First-principles data

Task: estimate the rev-vdW-DF2+U result for a (100)-oriented surface of HoVO4 (No. 141) (7.1 Å thick film).
Answer: net spin moment 0.67 μB per atom